First-principles data

- LiClF$_2$ (space group R-3m): DFT-PBEsol effective mass of electrons 0.93 m₀
- Zr6MoW3 (space group Amm2): PET-MAD-S 1.6 (machine-learned potential) E$_{form}$ 0.17 eV atom⁻¹
- LaAgMoWO$_8$ (space group I-4): r2SCAN+rVV10 effective mass of electrons 2.12 m₀
- CaSiAs$_2$ (space group I-42d): DFT-r2SCAN effective mass of electrons 0.46 m₀
- BaSr$_2$Tl$_3$S$_3$Cl$_3$ (space group Cm): SCAN (remark: doubtful: it includes the strain energy of another functional's geometry) E$_{form}$ -1.81 eV atom⁻¹
- AgGa$_2$AsTe$_2$ (space group I-4m2): DFT-PBEsol elastic stiffness coefficient c$_{44}$ 26.08 GPa, Hill-averaged Poisson ratio 0.327, longitudinal sound velocity v$_l$ (polycrystalline) 3.758 km/s, transverse sound velocity v$_t$ of the polycrystalline aggregate 1.907 km/s, Debye characteristic temperature from elastic data 211.2 K
- Ge4PbC3 (space group P3m1): DFT-PBEsol lowest q = 0 optical phonon frequency ν$_{opt}$ (minus sign if imaginary) 50.47 1/cm
- InAl$_3$As$_2$P$_2$ (space group P3m1): DFT (LDA) calculated minimum direct energy gap 1.472 eV
- rhombohedral KNbO$_3$ (space group R3m), under biaxial strain of +1.6% in the (11-20) plane: DFT-PBEsol strain energy E$_s$ 4.521 meV per atom, mean in-plane normal stress in the tension-positive convention 3.687 GPa
- BaGePdSi₂ (space group I4mm): DFT-HSE06 mean density of states in a window of roughly ±0.2 eV centred on E$_F$ 0.309 states/eV per atom
- BaAg$_2$GaGe (space group I4mm): DFT-PBEsol calculated density 7.380 g cm⁻³, mean distance to the closest neighbouring atom 2.769 Å, lattice parameter a 4.640 Å, lattice parameter c 10.36 Å, average distance from the Ba site to its 16 nearest neighbors 3.497 Å
- HfAs (space group P4/nmm): DFT-PBEsol lattice parameter a 3.703 Å, lattice parameter c 5.560 Å, calculated density 11.04 g cm⁻³, mean distance to the closest neighbouring atom 2.684 Å
- YAl$_2$ (space group P6/mmm), (0001) plane strained biaxially by +2%, remaining dimensions unchanged: TPSS (remark: doubtful) strain energy E$_s$ 10.25 meV per atom
- Ag4Cu4BiSb3 (space group P-43m): DFT-PBEsol mean density of states in a window of roughly ±0.4 eV centred on E$_F$ 0.359 states/eV per atom, highest zone-center phonon frequency of the computed cell 192.7 1/cm, enthalpy of mixing ΔH$_{mix}$ from the F-43m end members AgCuSb and AgCuBi 0.303 meV per atom
- ordered Mg$_{0.75}$Zn$_{0.25}$O (space group P-6m2): DFT (LDA) calculated minimum direct energy gap 2.840 eV
- Cu2CoCrO4 (space group C2/m): PBEsol+U largest atomic spin magnetic moment 2.957 μB
- CuNiZn2 (space group P4/mmm): r2SCAN+rVV10 E$_{form}$ -0.18 eV atom⁻¹
- Mn$_2$FeSi (space group Pmmm): PBEsol+SOC (remark: doubtful) mean density of states in a window of roughly ±0.2 eV centred on E$_F$ 0.826 states/eV per atom, largest atomic spin magnetic moment 2.261 μB, largest orbital moment magnitude on any atom 0.012 μB
- La$_5$Nb$_2$O$_{12}$ (space group C2/m): DFT-r2SCAN volume per atom 15.6 A^3/atom
- MoSiC$_2$ (space group P3m1): MS1 E$_{form}$ 0.27 eV atom⁻¹
- ordered Zn$_{0.5}$Cd$_{0.5}$S (space group P-4m2): DFT-r2SCAN orientationally averaged electronic relative permittivity ε$_r$,∞ 5.500, directionally averaged long-wavelength refractive index 2.345
- PdNiSi$_2$ (space group P4/mmm): DFT-PBEsol (remark: doubtful: it relaxed to a cell whose proportions differ from the given one's by over 8%; without LO-TO splitting) ω$_{max}$(Γ) 357 1/cm
- B$_4$NPAs$_2$ (space group P-4m2): DFT-PBEsol (remark: doubtful: the gap is so narrow that the bands may be inverted) hole eff. mass (directional harmonic avg.) 0.275 m₀
- Sc$_4$SiGeS$_2$ (space group I-4m2): DFT-PBEsol mean density of states in a window of roughly ±0.2 eV centred on E$_F$ 0.226 states/eV per atom, arithmetic mean of the Voigt and Reuss shear moduli 54.84 GPa, isotropic Young's modulus in the Voigt–Reuss–Hill (VRH) scheme 137.5 GPa, elastic stiffness coefficient c$_{11}$ 218.9 GPa, elastic stiffness coefficient c$_{12}$ 31.75 GPa, elastic stiffness coefficient c$_{13}$ 28.47 GPa